Simulation summary

compound & space group & case & method & result \\
\hline
ScNbO4 & P-4m2 & - & DFT (PBEsol) & density 5.368 g/cm3; avg. NN distance rNN 2.004 Å; unit cell dimension a 3.480 Å; unit-cell parameter c 5.155 Å; average distance from the Sc site to its 4 nearest neighbors 2.041 Å \\
SrCaHf2O6 & I-42m & - & DFT (PBEsol) & density 7.386 g/cm3; avg. NN distance rNN 2.152 Å; unit cell dimension a 5.639 Å; unit-cell parameter c 8.211 Å; average distance from the Hf site to its 6 nearest neighbors 2.061 Å \\
Cd2HgZnTe4 & P3m1 & 10% unlike-species pairs, P3m1 ordering & DFT (PBEsol) & enthalpy of formation -0.30 eV/atom \\
Bi2InSb3Te9 & - & ultrathin sheet & HSE06@PBE & calculated Eg^dir 1.138 eV \\